Simulation summary

Calculations on Ag2CuMnF8 in I-4m2, tetragonal with HSE06 hybrid DFT yield a computed minimum direct band gap of 0.80 eV.

Calculations on La4ZnC in C2/c with r2SCAN meta-GGA yield a DOS at the Fermi level of 0.86 per eV per atom.

Calculations on SrCa4InAl5 in P-6m2 with r2SCAN meta-GGA yield a reflectivity at 450 nm of 55 %, a reflectivity at 550 nm of 54 %, a reflectivity at 633 nm of 53 % and a reflectivity at 650 nm of 53 %.

With r2SCAN meta-GGA, we obtain for Th2Zn2In in Cmmm, orthorhombic a ratio of absorption cross-section to particle volume for a small sphere suspended in water at wavelengths of 400 to 700 nm of 13 μm²/μm³ and a ratio of absorption cross-section to particle volume for a small sphere suspended in water at wavelengths of 700 to 1350 nm of 3.0 μm²/μm³.

Calculations on Fe2As3Se in Pm, monoclinic with r2SCAN meta-GGA yield an elastic modulus c46 of 0.5 GPa.

Calculations on Sr4GeS5 in I4, tetragonal with r²SCAN+rVV10 yield a Ge quadrupolar coupling magnitude of 71.1 MHz and a highest nuclear quadrupole resonance frequency of germanium of 11.9 MHz.

Calculations on SrIn3Sn in Cmcm, orthorhombic with r2SCAN meta-GGA (remark: elastically unstable) yield a crystallographic density Dx of 6.04 g/cm3.

Calculations on Ti2Pd3 in C2/m, monoclinic with r2SCAN meta-GGA yield an average net Bader charge per Ti atom of 1.40 e and an average net Bader charge per Pd atom of -0.94 e.

With r2SCAN meta-GGA, we obtain for Mg14ZrBi in P-6m2 a Bi quadrupolar coupling magnitude of 102 MHz and a highest nuclear quadrupole resonance frequency of bismuth of 17.1 MHz.

With r2SCAN meta-GGA, we obtain for copper(II) hydrogen selenite in P21/c, monoclinic a Pugh ratio (K/G) of 1.91, a speed of longitudinal sound waves of 3.87 km s⁻¹, a shear sound velocity of 2.15 km s⁻¹, a Debye-averaged speed of sound of 2.39 km s⁻¹, a θD of 306 K and a lower limit of lattice thermal conductivity of 0.84 W/m-K.

With r2SCAN meta-GGA, we obtain for cubic sodium thiophosphate a nearest-neighbour bond length d(P–S) of 2.06 Å and a nearest-neighbour bond length d(Na–S) of 2.85 Å.

With r2SCAN meta-GGA, we obtain for uranium disilicide in I41/amd, tetragonal a density of states at the Fermi level with spin-orbit coupling of 0.72 per eV per atom.